Silicon substituting for gallium in InGaZnO<sub>4</sub> (IGZO) (space group P2/m) (cation-ordered cell, minimum-energy defect configuration for every charge state) was studied in hybrid DFT (HSE06) (remark: not checked against measurements), where its minimum principal component of the elastic dipole tensor, charge state +1, Fermi level at the valence band maximum (positive for expansion) equals -7.9 eV, its elastic dipole P<sub>mid</sub> (intermediate eigenvalue, positive for outward expansion of the crystal), charge +1, E<sub>F</sub> = VBM equals -4.0 eV and its maximum eigenvalue of the elastic dipole tensor P<sub>ij</sub> for q = +1 and E<sub>F</sub> = E<sub>VBM</sub> (positive = expansive) equals 3.9 eV.
Within RPBE ΔSCF on r2SCAN+rVV10 geometries, a surface Si atom (bonded to 3 Co and Si, and to Si of the adsorbate; level with the adsorbate-free surface's top heavy atom) beside intact adsorbed SiF2 on clean Si-Co-Si trilayer-terminated CoSi<sub>2</sub>(111) (adsorbate coverage of 0.91 per nm²) (remark: its lab check passed, but had no case like this) is found to have a Si 2p3/2 core-level binding energy relative to E<sub>F</sub> (calibrated against one experimental peak) of 98.89 eV and a Si 2p3/2 binding energy shift relative to the substrate peak of -0.61 eV.
gaseous Ti(NEtMe)4 (name: tetrakis(ethylmethylamido)titanium) was studied in ωB97M-V//ωB97X-D3(BJ), where its cation energy change on optimisation from the neutral molecule's geometry equals -0.69 eV.
Within r2SCAN+rVV10//rev-vdW-DF2, (CH<sub>3</sub>)<sub>3</sub>CNH<sub>2</sub> adsorbed on Mo(110) with a precoverage of 3.6 PF<sub>3</sub> nm⁻² (in-plane cell area 1.12 nm²) (remark: the same calculation in rev-vdW-DF2 missed its lab check on clean surfaces) is found to have an adsorption energy E<sub>ads</sub> (negative = bound) of -1.84 eV and an adsorption energy difference from the bare surface (positive if weaker) of -0.35 eV.
the process e⁻ + GeH<sub>2</sub>(OH) → GeH<sub>2</sub>⁻ + OH (DEA, gas phase) was studied in B2GP-PLYP-D3(BJ)//ωB97X-D3(BJ) (remark: not checked against measurements), where its thermodynamic threshold energy at 0 K equals 2.17 eV.
the aqueous complexation reaction [Al(H<sub>2</sub>O)<sub>6</sub>]³⁺ + SO<sub>3</sub>²⁻ = [Al(SO<sub>3</sub>)(H<sub>2</sub>O)<sub>5</sub>]⁺ + H<sub>2</sub>O (ligand, in any protonation state: sulfite) was studied in PBE0-D3(BJ)/SMD//B3LYP-D4 with 12 explicit outer waters (remark: the same calculation in ωB97M-V/SMD missed its lab check; the method's mean absolute error on like measurements is 2.2 log units), where its log10 of the complex formation constant at 25 °C equals 10.5.
An O atom (bonded to 2 Si at 1.61 to 1.65 Å with an angle of 135°; 3.3 Å from the defect's centre; 0.5 Å into the amorphous SiO2 from the interface) at a Si dangling bond (backed by three Si, a centre of the Pb family) (charge 0; spin moment 1 μB; 1.0 Å into the Si from the interface) in a stack of SiO2 on Si(110) was studied in PBEsol ΔSCF on HSE06 geometries (remark: atoms' shifts narrowly missed their lab check; one small model of the interface), where its initial-state component of the O 1s CLS vs. the same atom in the defect-free cell equals 0.01 eV and its ΔE<sub>B</sub>^final(O 1s), screening term only, vs. the same atom without the defect equals -0.03 eV.
the post-reaction complex for the gas-phase ligand metathesis NbBr<sub>5</sub> + AlH<sub>3</sub> → NbHBr<sub>4</sub> + AlH<sub>2</sub>Br (in the singlet electronic state) was studied in ωB97X-D3(BJ), where its interatomic distance R(Nb-Br) for the bond cleaved during the reaction equals 4.60 Å, its Mayer bond order of the Nb–Br bond broken in the reaction equals 0.02, its interatomic distance R(Al-H) for the bond cleaved during the reaction equals 2.32 Å, its Mayer bond order of the Al–H bond broken in the reaction equals 0.06, its niobium–hydrogen distance for the bond that the reaction forms equals 1.72 Å and its Mayer bond order (MBO) of the Nb–H bond created during the reaction equals 0.87.
Within r2SCAN+rVV10, the reaction GaBr2* + F* + SiBr4(g) → GaBr3* + SiFBr3(g) at a top Ga atom (originally bonded to 3 F and 2 O) on fluorinated β-Ga2O3(010), with 11.6 F per nm² (1.37 nm² cell) (remark: not checked against measurements; a state may be metastable; the surface is metastable, as it has a lower form) is found to have a ΔE<sub>uptake</sub> of the ligand of -0.16 eV.
gaseous SiHClI2 was studied in ωB97X-D3(BJ), where its electric dipole magnitude equals 0.63 D.
Within r2SCAN+rVV10, germanium-doped ZrO<sub>2</sub>, monoclinic P21/c polymorph, 6.25% cation-site doping (in-plane cell vectors of the polar phase's (111) plane scaled by -1% biaxial strain, own orientation of lowest energy, one special quasi-random Zr<sub>30</sub>Ge<sub>2</sub>O<sub>64</sub> cell) (remark: not checked against measurements; the monoclinic phase is strongly distorted) is found to have a ⟨ε^S⟩, static relative permittivity of 24.1, a strain-clamped static permittivity along the film normal, long axis at ~55° and twofold axis at ~55° to the normal, normal within its acute angle of 21.6, an average ion-clamped dielectric constant ε<sub>∞</sub> of 4.84, a lowest principal static dielectric constant at constant strain of 16.9, an intermediate principal static dielectric constant at constant strain of 23.4 and a highest principal static relative permittivity at constant strain of 32.1.
Within r2SCAN-D4/SMD//B3LYP-D4, the aqueous cleavage of the Ge-Si bond of GeH(GeH3)(SiH3)-SiH3 (a cluster model of SiGe) by F⁻ (3 further explicit waters, etchant at 1 mol/L, direct path with no adduct) (remark: this method missed its lab check; no saddle was found, so a constrained structure stands in for it) is found to have a G(TS1) − G(separated reactants) for Ge-F formation and Ge-Si cleavage at 25 °C of 175.3 kJ/mol and a ΔG of TS2 vs. separated reactants (Ge–O formation, 25 °C) of 181.3 kJ/mol.
Within one-shot HSE06 on r2SCAN+rVV10 orbitals and geometries, a free-standing (110) film of 8 cation layers cut from polar orthorhombic (Pca21) HfO2 (polar axis c, at -3% biaxial strain, bare) (remark: not checked against measurements; it may have no barrier to the lower form; only metastable; the k-mesh can miss a band edge) is found to have an ionisation energy (mean of both faces) of 6.26 eV, an electron affinity E<sub>vac</sub> − E<sub>C</sub> (avg. of both sides) of 1.35 eV and a calculated bandgap energy (counting any surface states) of 4.91 eV.
Within rev-vdW-DF2, the Sc-terminated ScSi(010) slab with Ge substituted at one Sc site 4.8 Å below the surface (axes c < a < b) (remark: run without spin, though it may be magnetic) is found to have a Ge height above the topmost atoms of the clean surface of -4.63 Å, an off-site displacement of Ge of 0.20 Å, a nearest-neighbor Ge–Si distance of 2.65 Å, a Bader charge on Ge of -0.09 e and a maximum relaxation distance of any host atom of 0.10 Å.
gaseous WF2Cl⁻ (triplet, anion of: chlorodifluorotungsten) was studied in PBE0-D3(BJ)//ωB97X-D3(BJ) (remark: the singlet is spin-contaminated, so the true gap is probably about twice this), where its E(singlet) − E(triplet) equals 0.33 eV.
Within ωB97M(2)//PBE0-D3(BJ), the gas-phase reaction Rh(CO)3(NO) → Rh(CO)3 + NO (remark: not checked against measurements) is found to have a bond dissociation enthalpy (BDE) at 298 K of 188.3 kJ/mol.